4H-SiC in P6_3mc, #186, nitrogen interstitial adjacent to a chlorine-on-carbon substitution, 4H polytype, charge -1, spin 1/2, on the hexagonal site of C, about Cs symmetry, nucleus: C with 4 Si at 1.83 to 1.90 Å, 1.9 Å from the atom with the most spin, mean of 3 alike by r2SCAN on HSE06 geometries → N↑ − N↓ in the atom's Voronoi cell 0.057 electrons
bare Ir(111) surface, band of the Si-Cl stretch of Cl bonded to Ir and Si (mixed with the bend of IrH bonded to 9 Ir and Si; symmetric Ir-Si stretch of SiH bonded to Cl and two Ir; the lower in wavenumber of 2 such; one mode per cell) at the reacting site before the step SiH2Cl* → SiH2* + Cl* (earlier: SiH2Cl2 dissociates at its bond to Cl), cell area 1.0 nm² by r2SCAN+rVV10 (remark: not checked against measurements; one H had left the Si atom beforehand, which the equation doesn't show) → out-of-plane IR intensity per cell 0.1 km/mol
bare Ag(111), Al atom (in C2H6Al; bonded to 2 C, and to 3 Ag of the surface) of the adsorbed product of the step AlMe3 → AlMe2* + Me*, coverage 0.87 per nm² by r2SCAN+rVV10 (remark: the product may have lower forms) → Al-C bond distance 1.97 Å, adsorbate–substrate bond distance d(Al–Ag) 2.75 Å, height along the surface normal, measured from the adsorbate-free slab's topmost heavy atom 2.2 Å
OH-terminated amorphous SiO2 (4.1 OH nm⁻²), band of the antisymmetric C-H stretch of CH2 bonded to C and N (the lower in wavenumber of 2 such; one mode per cell) at the reacting site before the step O-H* + (O)2Hf(NEtMe)2* → (O)3Hf(NEtMe)* + HNEtMe (earlier: Hf(NEtMe)4 binds at O-H and loses NEtMe as HNEtMe, then the grafted group loses NEtMe as HNEtMe to another O-H), cell area 1.5 nm² by r2SCAN+rVV10 (remark: one small patch, and a learned potential made the glass) → d_avg of the bonds involved in the stretching mode 1.102 Å, axial component of the bond's Cartesian interatomic force constant 27.2 eV/Å²
Al at the CSL interface of Mo(110) with two graphene layers, area per solute 1.12 nm², commensurate at 16:22 surface cells, twist angle of 6.2°, in-plane strains of -0.1% and -2.6% in the graphene by rev-vdW-DF2 (remark: the same calculation in r2SCAN missed its lab check; an idealized interface, with no sites tried inside the graphene) → Rice-Wang strengthening energy per solute atom (positive = strengthening, negative = embrittling), solute remaining on the Mo surface -0.20 eV
gaseous Hf(NMe2)3(O2CH), name: tris(dimethylamido)(formato)hafnium by binary-encounter-Bethe (BEB) theory on G0W0 levels//ωB97X-D3(BJ) (remark: not checked against measurements) → total electron-impact ionization cross section at 10 eV 0.951 Å², total electron-impact ionization cross section at 12 eV 2.31 Å², total electron-impact ionization cross section at 15 eV 5.66 Å², total electron-impact ionization cross section at 20 eV 13.4 Å², total electron-impact ionization cross section at 30 eV 24.6 Å², total electron-impact ionization cross section at 50 eV 34.0 Å²
Ti on Si's site near the interface of SiO2 on the polar faces of 4H-SiC, 1.3 Å into the 4H-SiC from interface 2, the C face, (000-1), of 4H-SiC against SiO2, at a site bonded to 4 C, Fermi level at the VBM of 4H-SiC, against hcp Ti and Si by HSE06 (remark: one site in one model; includes a wider rearrangement of the stack; a hybrid's energy for a metal is a doubtful reference; not checked against measurements) → formation energy of the defect with charge q = +2 2.08 eV
[TiCl3(OH)(H2O)2]⁻(aq), octahedral coordination, spin doublet by B3LYP-D4/C-PCM with no outer waters → highest vibrational wavenumber in the harmonic approximation 3822 cm^-1
slab model of the tetragonal Hf0.5Zr0.5O2 (101) surface (P42/nmc, free-standing, 6 cation layers), indexed on a 3.6 × 3.6 × 5.2 Å cell, Hf and Zr in alternate planes, with 2 H2O taken up on each face, doped with 1 Si for Hf per 45 Å² cell, dopants in the middle layers by r2SCAN+rVV10 (remark: not checked against measurements) → Si incorporation energy with uptake of α-cristobalite SiO2 and release of monoclinic HfO2 0.850 eV per Si
Ti_Ni substitutional defect in amorphous Ni55W45, site-averaged by RPBE on r2SCAN geometries (remark: not checked against measurements; a learned potential made the glass; only 2 sites gave a value; sites were chosen for an easy hop of the host's atom) → impurity–vacancy binding energy with a neighboring V_Ni (positive values mean attraction) 0.07 eV
amorphous In-Zn oxide (In:Zn = 5:1), O atom (neighbours In at 2.10 Å (which has 5 O), In at 2.11 Å (6 O), In at 2.14 Å (5 O), In at 2.34 Å (6 O); 2.11 Å from the defect) at an O vacancy (charge +2; the missing O was bonded to 4 In; nearest metals In at 2.1 Å, In at 2.4 Å, In at 2.6 Å, In at 3.1 Å and In at 3.1 Å), 1 eV broadening, energy scale calibrated to ZnO's measured peak by r2SCAN with half a core hole (remark: not checked against measurements; a learned potential made the glass) → σ_peak (O K-edge absorption, 1st of 4 peaks) 1.41 Mb, O K-edge XANES peak height (absolute cross section, 2nd of 4 peaks) 0.76 Mb, O K-edge absorption cross section at the 3rd of 4 peaks 0.62 Mb, photoabsorption cross-section σ at O K-edge peak 4 of 4 0.61 Mb
amorphous 2:1:2 indium-gallium-zinc oxide, O atom (neighbours Ga at 1.84 Å (which has 4 O), Zn at 2.01 Å (4 O), Zn at 2.07 Å (4 O), In at 2.21 Å (6 O)), defect-free, melt-quenched sample 6, broadened by 1 eV, energy scale aligned to the experimental peak of ZnO by LAK with a full core hole on r2SCAN geometries (remark: such values missed their lab check; a learned potential made the glass) → O K-edge XANES onset energy at σ = 0.25 Mb 532.85 eV, center of gravity of the O K-edge absorption from 528 to 548 eV 538.49 eV, position of the 1st of 3 absorption peaks at the O K edge 535.0 eV, position of the 2nd of 3 oxygen K-edge absorption peaks 537.9 eV, O K-edge XANES peak position (peak 3 of 3) 546.4 eV
ferroelectric LiNbO3 in R3c, Pb on Nb's site by r2SCAN (remark: this charge state isn't settled) → shortest Pb–O bond length, q = +3 2.06 Å, Pb displacement from the ideal lattice site, charge state +3 0.13 Å
SiH3CH3/NiSi(111) (Ni/Si termination, acac precoverage 1.9 × 10¹⁴ cm⁻²), 1.54 nm² cell, acac: acetylacetonate by optB88-vdW//rev-vdW-DF2 (remark: the same calculation in rev-vdW-DF2 missed its lab check on clean surfaces) → adsorption energy (negative values indicate binding) -0.51 eV
bare (110) face of GaAs, surface Ga atom (bonded to 3 As, and to Cl of the adsorbate; 0.6 Å below the adsorbate-free surface's top heavy atom) beside intact adsorbed Cl2, θ = 0.74 nm⁻² by PBEsol ΔSCF on r2SCAN+rVV10 geometries (remark: its lab check passed, but had no case like this; at best metastable, as a reacted form is lower) → Ga 2p3/2 binding energy shift relative to the substrate peak 0.25 eV
a-InGaZnO4 (cooling rate 270 K/ps), O atom (bonded to 3 In and 1 Ga; 3.49 Å from the defect) at an O vacancy with one H 3.0 Å away (charge -1; as H on metal; the missing O was bonded to 1 In, 1 Ga and 1 Zn; the metals nearest to the vacant site are Zn at 1.6 Å, In at 2.0 Å, Ga at 2.5 Å, Zn at 3.1 Å and Zn at 3.5 Å) by r2SCAN (remark: such values missed their lab check; a learned potential made the glass; it may ionize in a larger cell; metals trap two of the electrons, and in HSE06 such forms are almost never as stable as charge +1; includes a lasting rearrangement of the glass) → ¹⁷O quadrupolar coupling constant C_Q 3.37 MHz, asymmetry parameter η of the electric field gradient tensor 0.44